Simulation summary

SiO2(101) (α-cristobalite, single SiOH: 4.9 nm⁻²), O atom (in C3NiO3; bonded to C; one of 3 alike) of the adsorbed product of the step Ni(CO)4 → Ni(CO)3* + CO, coverage 0.61 per nm² / r²SCAN+rVV10 (remark: the product may have lower forms) / bond length d(O-C): 1.15 angstrom / vertical distance above the highest heavy atom of the adsorbate-free surface: 1.0 angstrom
NH-terminated TiN(111) (1 ML of NH on the sites of the next N layer), O atom (in C4H10AlO; bonded to C and Al; accepting an H bond from N) of the adsorbed product of the step N-H* + AlMe2(OiPr) → N-AlMe(OiPr)* + CH4, coverage 1.08 per nm² / r²SCAN+rVV10 (remark: an idealized termination; the product may have lower forms) / bond length d(O-C): 1.41 angstrom / bond length d(O-Al): 1.76 angstrom / H···acceptor distance of the hydrogen bond accepted from N: 1.74 angstrom / vertical distance above the highest heavy atom of the adsorbate-free surface: 2.4 angstrom
C-type (bixbyite) Y2O3(111) without adsorbates, O atom (in CHO2; bonded to C, and to 2 Y of the surface) of reacted HCOOH (split into CHO2 (on Y) and H (on O)), coverage 0.52 per nm² / r²SCAN+rVV10 (remark: other products may be lower) / bond length d(O-C): 1.28 angstrom / distance from O to the nearest surface Y atom: 2.54 angstrom / d_max(O–Y) to the surface: 2.56 angstrom / vertical distance above the highest heavy atom of the adsorbate-free surface: 0.6 angstrom
clean W(110), O atom (in C3NiO3; bonded to C, and to W of the surface; one of 2 alike) of the adsorbed product of the step Ni(CO)4 → Ni(CO)3* + CO*, coverage 0.88 per nm² / r²SCAN+rVV10 (remark: the product may have lower forms) / bond length d(O-C): 1.31 angstrom / distance from adsorbate O to the bonded surface W atom: 2.07 angstrom / vertical distance above the highest heavy atom of the adsorbate-free surface: 2.1 angstrom